{"formula": "hydroxylated α-Al2O3(0001), with 15.3 bridging OH per nm²", "case": "band of the torsion of CH3 bonded to Si (mixed with the skeletal bend at OH bonded to two Al; skeletal bend at Al bonded to six O; 4 modes per cell) at the reacting site before the step O-SiMe3* + AlMe3 → O-AlMe2* + SiMe4 (earlier: SiMe3(NMe2) binds at O-H and loses NMe2 as HNMe2), 1.4 nm² cell", "xc": "r2SCAN+rVV10", "remark": "such values missed their lab check in r2SCAN+rVV10; less sure, as it couples to atoms that were held", "lowest harmonic frequency in the band [cm-1]": 321, "ω_harm (highest mode of the band) [cm-1]": 355, "harmonic vibrational wavenumber for light polarised along the surface normal [cm-1]": 332, "harmonic vibrational frequency (E ∥ surface) [cm-1]": 348}
{"formula": "α-cristobalite SiO2(101) with 4.9 single silanols per nm²", "case": "band of the C-C stretch of CH bonded to two C and Hf (the higher in wavenumber of 2 such; 4 modes per cell) at the reacting site after the step O-H* + HfCp2Me2 → O-Hf(C5H5)2Me* + CH4, 1.6 nm² cell", "xc": "r2SCAN+rVV10", "remark": "such values missed their lab check in r2SCAN+rVV10; the product may have lower forms", "lowest harmonic frequency in the band [cm-1]": 1391, "ω_harm (highest mode of the band) [cm-1]": 1399}
{"formula": "NH2/NH-terminated β-Si3N4(0001) (6.0 NH2 nm⁻², 6.0 NH nm⁻²)", "case": "band of the bend of NH bonded to two Si (the higher in wavenumber of 2 such; 3 modes per cell) at the reacting site before the step N-H* + HfBr4 → N-HfBr3* + HBr, in-plane cell area of 1.5 nm²", "xc": "r2SCAN+rVV10", "remark": "such values missed their lab check in r2SCAN+rVV10", "lowest harmonic frequency in the band [cm-1]": 1209, "ω_harm (highest mode of the band) [cm-1]": 1230, "harmonic vibrational wavenumber for light polarised along the surface normal [cm-1]": 1228, "harmonic vibrational frequency (E ∥ surface) [cm-1]": 1216}
{"formula": "clean hexagonal La2O3(0001)", "case": "band of the symmetric C-H stretch of CH3 bonded to Si (3 modes per cell) at the reacting site after the step SiMe3(NMe2) → SiMe3* + NMe2*, in-plane cell area of 1.2 nm²", "xc": "r2SCAN+rVV10", "remark": "such values missed their lab check in r2SCAN+rVV10; the product may have lower forms", "lowest harmonic frequency in the band [cm-1]": 2977, "ω_harm (highest mode of the band) [cm-1]": 3008}
{"formula": "clean Ru(0001)", "case": "band of the rock of CH3 bonded to C (the 3rd highest in wavenumber of 4 such; 2 modes per cell) at the reacting site before the step ZnEt* → Zn* + Et* (earlier: ZnEt2 dissociates at its bond to Et), in-plane cell area of 1.0 nm²", "xc": "r2SCAN+rVV10", "remark": "such values missed their lab check in r2SCAN+rVV10", "lowest harmonic frequency in the band [cm-1]": 991, "ω_harm (highest mode of the band) [cm-1]": 997}
{"formula": "clean Au(111)", "case": "band of the umbrella of CH3 bonded to Si (3 modes per cell) at the reacting site after the step SiMe3(NMe2) → SiMe3* + NMe2*, in-plane cell area of 1.2 nm²", "xc": "r2SCAN+rVV10", "remark": "such values missed their lab check in r2SCAN+rVV10; the real surface's full reconstruction is left out; the product may have lower forms", "lowest harmonic frequency in the band [cm-1]": 1241, "ω_harm (highest mode of the band) [cm-1]": 1254}
{"formula": "otherwise H-covered Si(110)", "case": "band of the umbrella of GeH3 bonded to Ge (2 modes per cell) at the reacting site after the step Ge2H6(g) → GeH3* + GeH3* (at two bonded surface atoms (bare Ge and bare Ge)), 1.3 nm² cell", "xc": "r2SCAN+rVV10", "remark": "the product may have lower forms", "lowest harmonic frequency in the band [cm-1]": 766, "ω_harm (highest mode of the band) [cm-1]": 788, "harmonic vibrational wavenumber for light polarised along the surface normal [cm-1]": 788, "harmonic vibrational frequency (E ∥ surface) [cm-1]": 766}
{"formula": "clean p(2×2)-reconstructed Ge(100) surface with asymmetric dimers", "case": "band of the antisymmetric C-H stretch of CH3 bonded to N (the higher in wavenumber of 2 such; 6 modes per cell) at the reacting site after the step Hf(NEtMe)4 → Hf(NEtMe)3* + NEtMe*, in-plane cell area of 1.3 nm²", "xc": "r2SCAN+rVV10", "remark": "the product may have lower forms", "lowest harmonic frequency in the band [cm-1]": 3042, "ω_harm (highest mode of the band) [cm-1]": 3109, "harmonic vibrational wavenumber for light polarised along the surface normal [cm-1]": 3061, "harmonic vibrational frequency (E ∥ surface) [cm-1]": 3052}